Ga2InAlP4 in P3m1; PBE+D3; E_form -0.41 eV per atom
Hg3PSb in Pmm2; PBEsol+D3(BJ) (remark: doubtful: it includes the strain energy of another functional's geometry); E_form 0.29 eV per atom